Calculated properties

HISS run on hexagonal tungsten disilicide finished: theoretical width of the largest electronic gap close to EF = 0.520 eV, theoretical HOMO-LUMO energy gap ΔEHL = 0.520 eV [experimental value: WSi2 (hexagonal, P6222): band gap = 0.4 eV (film, thermal gap from intrinsic region above 800 K, metastable phase, sheet resistivity vs temperature)]
DFT-HSE06 run on CaInO2Cl in C2/m, #12, (100)-oriented surface, thickness t = 21.6 Å finished: conduction band minimum below the vacuum level = 3.86 eV
DFT-HSE06 run on NiSeO3 (nickel selenite) in Pnma, #62, neutral oxygen vacancy (3-fold site), supercell size: 40 atoms (remark: not the ground state; doubtful: a label or description may not fit the structure that was computed) finished: average outward movement of the atoms coordinating the defect site = -0.152 Å
DFT-r2SCAN run on W2Ru5Co in Amm2, Mo substituting for W (site 1 of 2), 1 in 8 finished: cell parameter a = 4.289 Å, b-axis length = 5.420 Å, lattice parameter c = 9.377 Å, mean distance between the dopant and its 12 nearest neighbours = 2.685 Å, volumetric strain based on volume per atom = -0.064 %
DFT-r2SCAN run on Co2AgAl in P3m1, #156, (11-20)-oriented surface, thickness t = 6.7 Å finished: electronic density of states near the Fermi level (within about 0.2 eV) = 0.513 states/eV per atom, spin polarisation of the electronic states near the Fermi level = -45.26 %, maximum spin magnetic moment on a single atom = 2.143 Bohr magnetons
DFT-HSE06 run on Zr8CuNiGa2 in P422, #89 finished: atomic volume = 19.6 Å³/atom
DFT-PBEsol run on Co3Si in Fm-3m, #225, neutral silicon vacancy, supercell size: 32 atoms finished: electronic density of states near the Fermi level (within about 0.4 eV) = 1.242 states/eV per atom, spin polarisation of the electronic states near the Fermi level = -62.71 %, total magnetization of the cell = 30.7 Bohr magnetons, maximum spin magnetic moment on a single atom = 1.575 Bohr magnetons
DD-RSH-CAM run on In3GaAl3N7 in Cm, #8, phosphorus incorporated on the nitrogen sublattice (site 7 of 7), 1 of 21 replaced finished: theoretical width of the largest electronic gap close to EF = 1.832 eV, theoretical HOMO-LUMO energy gap ΔEHL = 1.832 eV
mBEEF run on TaSi2 (tantalum disilicide) in P3212, #153, lutetium incorporated on the tantalum sublattice, 1 of 9 replaced finished: electronic density of states near the Fermi level (within about 0.4 eV) = 0.259 states/eV per atom
DFT-r2SCAN run on MgZrSn, (001) film, about 8 Å thick (on the ordered crystal's own axes) finished: electronic density of states near the Fermi level (within about 0.2 eV) = 0.673 states/eV per atom
DFT-r2SCAN run on VPt3S4Se4 in Pm, sheet, 1 layer (remark: doubtful) finished: ionization potential (IP) = 5.64 eV
rigid-ion Morse (force field) run on ordered Mg0.75Zn0.25O in Cm, #8, (010)-oriented surface, thickness t = 6.6 Å finished: surface energy γ = 1.27 J/m2
DFT-HSE06 run on MgAg2SiSe4 in I-42m, Cu substituting for Ag, 25% Cu finished: theoretical width of the largest electronic gap close to EF = 1.843 eV, theoretical HOMO-LUMO energy gap ΔEHL = 1.843 eV
HSEsol run on RbGaF3 in P-1, #2 finished: theoretical minimum direct band gap = 6.508 eV
r²SCAN+D3(BJ)-ATM run on Rb4IrO4 in I4/m, (100) surface, 16.3 Å film (remark: not the ground state) finished: total magnetic moment per atom = 0.33 Bohr magnetons per atom
DFT-PBEsol run on A15 Ta3Au, sodium incorporated on the tantalum sublattice, 1 of 24 replaced finished: electronic density of states near the Fermi level (within about 0.4 eV) = 0.978 states/eV per atom
DFT (LDA) run on PdF4 (palladium tetrafluoride), cobalt incorporated on the palladium sublattice in a sheet, 1 of 4 replaced (remark: doubtful) finished: work function φ = 9.27 eV
DFT-PBEsol run on Ni3AlAg2Cu9 in Cm, #8 finished: formation energy = 0.02 eV atom⁻¹
PET-OMat-S (machine-learned potential) run on Ca6Ir6Al2Ga in Immm finished: shear sound speed (polycrystalline) = 2.198 km s⁻¹, Debye temperature from elastic constants = 266.2 K
BEEF-vdW run on Pd6NiCu in C2/m, neutral Pd vacancy (next to 3 Cu, 1 Ni and 8 Pd), 32-atom cell, from the pure elements (remark: doubtful: it includes the strain energy of another functional's geometry) finished: formation enthalpy = 0.89 eV
DFT-HSE06 run on ordered Cd0.6Hg0.4Se in R3m, #160, (11-20)-oriented surface, thickness t = 4.3 Å finished: theoretical VBM–CBM gap = 2.34 eV
rVV10 run on InGaSe3 in C2/m, #12, neutral gallium antisite on the indium site, 30-atom simulation cell, with respect to the elemental phases finished: formation enthalpy = 0.14 eV
DFT-PBEsol run on Sc5C in R-3m, #166, boron incorporated on the carbon sublattice, 1 of 4 replaced finished: substitution energy E_sub = 1.64 eV
DFT-PBEsol run on Rb2NaIrCl6 in P-3m1 (remark: without LO-TO splitting) finished: ω_max(Γ) = 320 cm⁻¹